DFT results

With transition-state theory on optB88-vdW//r2SCAN+rVV10, we obtain for the reaction O-H* + Ru(EtCp)2 → O-Ru(EtCp)* + EtCpH (Ru(EtCp)2 = bis(ethylcyclopentadienyl)ruthenium) at a full inhibitor layer of (tert-butyl)(dimethylamino)dimethylsilane (bound by SiMe2(tBu)(NMe2) + H* → SiC6H15* + C2H7N; 2.1 per nm²) on a-SiO2 with an OH site density of 4.1 sites/nm² (1.45 nm² cell, gas at 10 Pa) (remark: not checked against measurements; an unconfirmed saddle; one patch of a glass that a learned potential made; the separated products may be too high; the slab has a lower form; with estimated vibrations) a log10 of the net rate per site in s⁻¹ at 150 °C, ignoring competing reactions of -18.0, a log10 of the net rate per site in s⁻¹ at 250 °C, ignoring competing reactions of -15.2 and a log10 of the net rate per site in s⁻¹ at 350 °C, ignoring competing reactions of -13.2.
Calculations on the reaction Mo(NtBu)2(NMe2)* + H2 → MoH(NtBu)2* + HNMe2 on amorphous HfO2 with 6.7 OH per nm², carrying the product of O-H* + Mo(NtBu)2(NMe2)2 → O-Mo(NtBu)2(NMe2)* + HNMe2 (2.39 nm² cell) with optB88-vdW//r2SCAN+rVV10 (remark: not checked against measurements; one patch of a glass that a learned potential made) yield a ΔE_TS (vs. separated reactants) of 1.32 eV, a reaction energy from the separated reactants to the adsorbed products of 0.01 eV, a reaction energy including product desorption, relative to the separated reactants of 0.98 eV and a by-product desorption energy of 0.96 eV.
With transition-state theory on optB88-vdW//r2SCAN+rVV10, we obtain for the reaction Ru(EtCp)2 → C14H17Ru* + H* (by C-H scission; Ru(EtCp)2 = bis(ethylcyclopentadienyl)ruthenium) at a full inhibitor layer of (tert-butyl)(dimethylamino)dimethylsilane (bound by SiMe2(tBu)(NMe2) → SiC8H20N* + ½ H2; 1.9 per nm²) on bare Ru(0001) (1.57 nm² cell, gas at 10 Pa) (remark: not checked against measurements; an unconfirmed saddle; assumes that the H is carried off; the inhibitors move aside, over an unknown barrier; with estimated vibrations) a log10 of the net rate per site in s⁻¹ at 150 °C, ignoring competing reactions of -12.1, a log10 of the net rate per site in s⁻¹ at 250 °C, ignoring competing reactions of -10.1 and a log10 of the net rate per site in s⁻¹ at 350 °C, ignoring competing reactions of -8.7.
Calculations on the reaction [C6H5O]* + HfCl4 → Cl* + [C6H5O]HfCl3* at a full inhibitor layer of phenol (bound by phenol → C6H5O* + ½ H2; 2.7 per nm²) on bare W(110) (1.48 nm² cell) with r2SCAN+rVV10 (remark: not checked against measurements) yield a reaction energy from the separated reactants to the adsorbed products of -1.52 eV.
Calculations on the reaction MoCl5 → MoCl4* + Cl* at a full inhibitor layer of phenol (bound by phenol → C6H5O* + ½ H2; 5.6 per nm²) on TiN (100), bare (1.78 nm² cell, gas at 10 Pa) with transition-state theory on optB88-vdW//r2SCAN+rVV10 (remark: not checked against measurements; from a constrained structure, not a true saddle; its electronic state is in doubt; the adsorbed precursor is ionized, so this holds only at about one per cell; the final products' energy is unknown; the top may be a constrained point on the way into the layer; with estimated vibrations) yield a log10 of the net rate per site in s⁻¹ at 250 °C, ignoring competing reactions of -41.4, a log10 of the net rate per site in s⁻¹ at 400 °C, ignoring competing reactions of -32.7 and a log10 of the net rate per site in s⁻¹ at 550 °C, ignoring competing reactions of -27.1.
With r2SCAN+rVV10, we obtain for the reaction Si(NCO)4 → Si(NCO)3* + NCO* at a full inhibitor layer of butanethiol (bound by BuSH → C4H9S* + ½ H2; 6.1 per nm²) on Cu(111) (clean surface) (1.48 nm² cell) (remark: not checked against measurements; from a constrained structure, not a true saddle; includes a rearrangement of the surface; the inhibitors move aside, over an unknown barrier) a ΔE_TS (vs. separated reactants) of 5.39 eV, a ΔE‡ (from the adsorbed state) of 5.80 eV and a shift of the transition-state energy by the inhibitor, inhibited less uninhibited surface, each at its best site of 5.11 eV.
With transition-state theory on r2SCAN+rVV10, we obtain for the reaction MoF6 → MoF5(Cl)* + F* (in which the surface's Si-Cl bond parts, with what it took from the surface in brackets) on Cl/NH-terminated β-Si3N4(0001) (6.0 Cl nm⁻², 6.0 NH nm⁻²) (1.50 nm² cell, gas at 10 Pa) (remark: this method missed its lab check on sticking probabilities; a product has no bond to the surface, and might desorb) a log10 of the net rate per site in s⁻¹ at 150 °C, ignoring competing reactions of -18.4, a log10 of the net rate per site in s⁻¹ at 250 °C, ignoring competing reactions of -15.0, a log10 of the net rate per site in s⁻¹ at 350 °C, ignoring competing reactions of -12.6 and a log10 of the net rate per site in s⁻¹ at 450 °C, ignoring competing reactions of -10.9.
With r2SCAN+rVV10, we obtain for the reaction Ru(tmm)(CO)3 → RuC7H6O3* (in which its C bonds to the surface's O; Ru(tmm)(CO)3 = tricarbonyl(trimethylenemethane)ruthenium) on bare amorphous Al2O3 (1.11 nm² cell) (remark: one patch of a glass that a learned potential made) a d(C–O) of the new bond in the product of 1.38 Å.
With transition-state theory on optB88-vdW//r2SCAN+rVV10, we obtain for MoCl5 adsorbed on a full inhibitor layer of trimethoxy(propyl)silane (bound by Si(nPr)(OMe)3 + H* → SiC5H13O2* + CH4O; 2.0 per nm²), less one molecule per cell, on amorphous WO3 slab with a surface OH density of 4.1 per nm², modeling the native oxide on tungsten (1.46 nm² cell, gas at 10 Pa) (remark: not checked against measurements; one patch of a glass that a learned potential made; with estimated vibrations) a log10 θ_eq of the intact molecule at 400 °C, neglecting reactions of -5.7.